Simulation summary

At the DFT (r2SCAN) level, the Sc-rich antiphase boundary on (1 0 1) with displacement vector 1/2[1 -1 0] in L12 Al3Sc shows an excess volume per area (against the perfect crystal with as many atoms) of 0.25 Å, a shortest aluminum-aluminum distance of 2.83 angstrom, a minimum Al-Sc distance of 2.82 angstrom and a shortest scandium-scandium distance of 3.08 angstrom. At the DFT (r2SCAN) level, the asymmetric 25.9° tilt grain boundary about [111], (-9 16 -7)/(-1 1 0) in fcc Cu shows a V_exc per unit area of 0.27 angstrom and a shortest copper-copper distance of 2.27 angstrom. At the DFT (r2SCAN) level, the asymmetric 22.6° grain boundary (13 -11 3)/(7 13 -9) (Σ13) in CsCl-type RuAl shows a V_exc per unit area of 0.24 angstrom, a shortest aluminum-aluminum distance of 2.54 angstrom, a minimum Al-Ru distance of 2.37 angstrom and a shortest ruthenium-ruthenium distance of 2.41 angstrom. According to DFT (r2SCAN), the asymmetric 51.7° grain boundary (6 -8 5)/(2 0 -1) (Σ25) in CsCl-type NiAl (remark: may depend on the cell's size) has a V_exc per unit area of 0.27 angstrom, a shortest aluminum-aluminum distance of 2.57 angstrom, a minimum Al-Ni distance of 2.28 angstrom and a shortest nickel-nickel distance of 2.38 angstrom. According to DFT (r2SCAN), the 91° (9 -1 2)/(0 1 -5) asymmetric grain boundary in C11b WSi2 (remark: a lower structure may exist) has a V_exc per unit area of 0.39 angstrom, a shortest silicon-silicon distance of 2.34 angstrom, a minimum Si-W distance of 2.43 angstrom and a shortest tungsten-tungsten distance of 2.68 angstrom.